Compound & Theory & Remark & Formation energy (reference species: CH$_4$(g), H$_2$(g)) [eV] \\
\hline
CH$_3$C(CH$_2$)CH$_2$ adsorbed on the Al-terminated RuAl(100) surface & RPBE//rev-vdW-DF2 & the same calculation in rev-vdW-DF2 missed its lab check & 3.57 \\